Task: estimate the r2SCAN+rVV10//rev-vdW-DF2 result for the reaction Rh(EtCp)(chd)* → Rh(cyclo[CH2CHCHCHCHCH])(EtCp)* + H* on Rh(211) precovered with 7.9 NH per nm² (1.78 nm² cell, chd: 1,3-cyclohexadiene) (remark: the same calculation in rev-vdW-DF2 missed its lab check on clean surfaces' barriers; the slab's lower magnetic state isn't used).
Answer: activation energy from the adsorbed reactant 1.79 eV and transition-state energy relative to the gas-phase reactant 0.40 eV

Q: What does r2SCAN on r2SCAN+rVV10 geometries give for a C atom (in C4H10O3P; bonded to 3 H and C) of reacted BuPO3H2 (split into C4H10O3P (on Mo) and H (on O)) on Mo(110) with half a monolayer of O adsorbed at three-fold hollows in a (2×1) pattern (adsorbed at a surface density of 0.55 × 10¹⁴ per cm²) (remark: other products may be lower; the hole is probably overscreened in this small cell)?
A: The Bader charge of C with the core hole (hole charge included) is -1.10 e and the change in adsorbate Bader electron population from the ground state to the core-hole state (overestimates electron transfer) is 0.16.

Q: What does r2SCAN meta-GGA give for Sn on the Ni site (SnNi) in Ni₂Al₃ [P3̄m1]?
A: The partial charge on tin from Bader analysis is -1.49 e, the μ(Sn) is 0 Bohr magnetons, the relaxation volume is 16.9 Å3, the nearest Sn–Al separation is 2.57 Å and the nearest Sn–Ni separation is 2.69 Å.

Task: estimate the r2SCAN meta-GGA result for GaP (F-43m) with S on 3.12% of the P sites (7.7×10²⁰ cm⁻³) (periodic array of neutral dopants, at the undoped r2SCAN lattice) (remark: not checked against measurements; rough, as the carriers share unlike valleys).
Answer: mean linear eigenstrain of the cell 0.008 %, (Δa/a)/N_dopant 0.10 Å3 and theoretical shift in band-gap energy when only the dopants' lattice strain is included 0.000 eV